Q: What does PET-OMat-S (machine-learned potential) give for Ta3Ru3Pd2 (Pmmm) (-2.25% biaxial strain in the (100) plane)?
A: The average volume per atom is 15.3 A^3/atom.

Q: What does DFT (LDA) give for Cr5Fe3 (Cmmm)?
A: The calculated energy gap is 0.00 eV.

Task: estimate the DFT-r2SCAN result for Cu2Co3In3 (P-62m, hexagonal).
Answer: magnetic moment per atom 0.59 Bohr magnetons per atom

Task: estimate the SOGGA result for TaPb2 (P6222, hexagonal).
Answer: DOS near E_F (about ±0.2 eV) 0.501 states/eV per atom

Task: estimate the DFT-r2SCAN result for HfZrFe4 (P-3m1, trigonal).
Answer: calculated energy gap 0.00 eV

Task: estimate the DFT-PBEsol result for an ultrathin sheet of InSe.
Answer: direction-averaged hole mass m_h (harmonic mean) 3.891 m0

Q: What does MACE-MPA-0 (machine-learned potential) give for BaAuSn3 (I4mm, tetragonal) (-2% equibiaxial strain in (001))?
A: The E(ε) − E(0) is 3.229 meV/atom and the avg. in-plane stress (+ = tension) is -0.884 GPa.

Task: estimate the DFT (LDA) result for AgGaO2 (Pna21) (+1% biaxial strain in the (100) plane) (remark: doubtful: the gap is so narrow that the bands may be inverted).
Answer: direction-averaged hole mass m_h (harmonic mean) 4.308 m0